Formula	Symmetry	System	measured	Functional	Remark	Result
KGaAl2SnP4	P63mc	(0001) surface	-	r2SCAN+rVV10	may be polar	specific surface energy 0.72 J m⁻²
Ti3BeB5	R32	-	-	DFT (r2SCAN)	-	lowest principal value of ρe-ph at room temperature from the r2SCAN functional 6.49 micro-ohm cm; r2SCAN electrical resistivity anisotropy ratio (max/min) 1.14; phonon contribution to the electrical resistivity at 77 K (Ziman formula) 0.20 micro-ohm cm; phonon-limited (1/ρ)(dρ/dT) at room temperature from r2SCAN 0.536 % per K; r2SCAN Drude scattering time τ at room temperature 27.7 fs; intraband plasma energy at the r2SCAN level 5.11 eV
tetragonal Hf₄Rb₄Ge₃O₁₆(111)	P4̄	-	-	DFT (r2SCAN)	may be polar	specific surface energy 0.81 J m⁻²
hexagonal tungsten(IV) selenide (WSe₂)	P6̄m2	-	WSe2 (P63/mmc): bulk modulus 72 GPa	r2SCAN+rVV10	-	compression modulus 51 GPa
CsInSb4	Pnma	temperature: 300, bands: hse06, carriers: electrons, doping: 19	-	AMSET without the carriers' screening of phonons (r2SCAN's bands fitted to HSE06's, with spin-orbit coupling)	-	electron mobility at room temperature (AMSET) 267 cm²/(V s); electron mobility μe at room temperature along the second-highest-mobility axis (AMSET) 221 cm²/(V s); ratio of POP to total scattering rate for electrons in the pristine crystal at room temperature 90 %; inverse electron lifetime due to polar phonons in the impurity-free crystal at room temperature 29.4 per ps; electron drift mobility μ computed using AMSET at a carrier density of 10¹⁹ cm⁻³ and 300 K 165 cm²/(V s); electrical conductivity σ calculated with AMSET for 10¹⁹ cm⁻³ electron doping at room temperature 265 S/cm
lead tungsten oxide-III	-	-	-	DFT (r2SCAN)	-	shear elastic modulus 28 GPa; Young's modulus E 71 GPa
trigonal dihafnium selenide (Hf₂Se)	P3̄m1	-	-	rev-vdW-DF2	-	ΔEf -0.77 eV/atom
monoclinic ordered Sn₀.₅Ge₀.₅S	P2₁/m	temperature: 600, bands: hse06, carriers: electrons, doping: 19	-	AMSET without the carriers' screening of phonons (r2SCAN's bands fitted to HSE06's, with spin-orbit coupling)	-	Seebeck coefficient calculated with AMSET at 600 K and an electron concentration of 10¹⁹ cm⁻³ -345 μV/K; maximum n-type power factor at 600 K (AMSET) 16.6 μW/(cm K²); maximum n-type power factor along the best axis at 600 K (AMSET) 27.0 μW/(cm K²); ratio of the maximum n-type power factor along the best axis to the worst-axis power factor at the same carrier concentration (AMSET, 600 K) 1.9; maximum n-type thermoelectric figure of merit at 600 K for an assumed κL 0.59